| crystal | case | theory | remark | centroid of the third-lowest spin-majority Ti d resonance in the CB relative to E_VBM [eV] | bottom of the third-lowest majority-spin Ti d level in the conduction band (above the valence band edge) [eV] | top of the third-lowest majority-spin Ti d level in the conduction band (above the valence band edge) [eV] | third-lowest majority-spin Ti-d level occupancy in the conduction band [%] | share on Ti of the third-lowest majority-spin Ti d level in the conduction band [%] |
|---|---|---|---|---|---|---|---|---|
| GaN (P63mc) with Ti on 2.78% of the Ga sites (1.2×10²¹ cm⁻³) | periodic array of neutral dopants, at the undoped r2SCAN lattice, site symmetry m, no spin-orbit coupling | TASK on r2SCAN geometries | not checked against measurements; another form is close in energy, and other methods may prefer it; dopant states pin the Fermi level, so the carrier count is an estimate | 4.97 | 4.49 | 5.29 | 0.0 | 56 |